Crystal, Space group, System, Method, Remark, Result, lab value
strontium fluoride (SrF2), -, "(111) thin film, roughly 10 Å in thickness, outermost F sites occupied by Cl", revPBE+D3(BJ), -, CBM depth below vacuum 2.99 eV, -
TiSnO4(010) slab, No. 65, 10.0 Å slab, LDA, -, ionization energy 7.47 eV, -
beta-silicon nitride(0001) slab, -, 5.8 Å slab, r²SCAN, -, E_surf 2.91 J/m², Si3N4 (phase not stated): mean surface energy = 1.8 J/m² (clean powder surface)
Au8PbGe3, No. 115, -, r²SCAN, -, cell volume per atom 20.5 Å³ per atom, -
FeNiB2(010) slab, No. 31, 10.4 Å slab, GGA-PBE, doubtful, average nearest-neighbour interatomic distance 1.946 Å; slab thickness d between the centres of the outermost atoms 9.264 Å; closest atom–atom distance 1.800 Å, -
ScTaC2(11-20) slab, No. 166, 6.3 Å slab, GGA-PBEsol, -, average nearest-neighbour interatomic distance 2.090 Å; slab thickness d between the centres of the outermost atoms 4.699 Å; closest atom–atom distance 2.026 Å, -
rutile TiO2, P42/mnm, "(110) surface, 13.1 Å film", Buckingham (force field), -, E_surf 1.77 J/m², "TiO2 (rutile, P42/mnm): mean surface energy = 2.2 J/m² (anhydrous surface)"
wurtzite aluminum nitride(10-10) slab, -, 8.1 Å slab, GGA-PBE, -, ionization energy 5.61 eV, "AlN (P63mc): ionisation energy = 9.5 eV (air-exposed epitaxial film, unchanged after sputter and anneal, synchrotron ARUPS)"
TaSiC2, R3m, "(11-20) surface, 8.0 Å film", r²SCAN, doubtful: it includes the strain energy of another functional's geometry, E_surf 1.98 J/m², -
Rh2Sn(010) slab, No. 62, 8.4 Å slab, GGA-PBEsol, -, E_surf 1.82 J/m², -
phenacite-type germanium(IV) nitride, -, "substitutional aluminum impurity at the germanium site, 1-in-12 replacement", PBE+D3(BJ), "doubtful: the moment doesn't fit the electron count, so bands are partly filled on this k-mesh", total spin moment ms of the cell 0.601 μB; largest local spin magnetic moment μ_spin 0.255 μB, -
β-ZrSi, Cmcm, "(110) surface, 10.5 Å film", PET-MAD-S 1.6 (machine-learned potential), -, E_surf 2.53 J/m², -
PtSeTe, P3m1, "neutral Se vacancy, 27-atom cell, from the pure elements", PET-OMat-S (machine-learned potential), -, energy of formation 1.62 eV, -
MgPbC2N4, No. 12, "neutral magnesium vacancy, 32-atom supercell", GGA-PBEsol, -, calculated maximum bandgap in the neighbourhood of the Fermi energy 1.124 eV; calculated energy separation between the highest filled and lowest empty states 0.000 eV, -
MnFeGaBi, No. 31, -, MACE-MPA-0 (machine-learned potential), -, formation energy per atom 0.16 eV per atom, -
WSiC2, No. 186, "substitutional antimony impurity at the silicon site, 1-in-8 replacement", rSCAN, -, DOS near EF (about ±0.4 eV) 0.357 states/eV per atom, -